1. AgHfO(AsO4) [C2/c], missing O atom (v_O), 4e (0, 0.07, 0.25): HSE06 hybrid DFT (remark: further charges may be stable; The perfect crystal gains by a distortion that a defect or a carrier set off in another calculation, so it is probably unstable at 0 K, and these numbers are for the undistorted form) transition level above valence band (+2/+1) 2.72 eV, transition level below conduction band (+2/+1) 0.99 eV, transition level above valence band (+1/0) 2.82 eV, transition level below conduction band (+1/0) 0.89 eV
2. barium diazide [P21/m], Si-for-N substitution (Si_N), 2e (0.35, 0.25, 0.89): HSE06 hybrid DFT transition level above valence band (0/-1) 2.43 eV, transition level below conduction band (0/-1) 2.66 eV
3. Ca3AlN3 [P21/c], Si-for-Al substitution (Si_Al): r2SCAN with HSE06 band edges (remark: further charges may be stable) transition level above valence band (+1/-1) 3.60 eV, transition level below conduction band (+1/-1) 0.04 eV
4. rosiaite-type calcium metaantimonate, antisite Ca on the Sb sublattice (Ca_Sb): r2SCAN with HSE06 band edges transition level above valence band (-2/-3) 3.32 eV, transition level below conduction band (-2/-3) 1.46 eV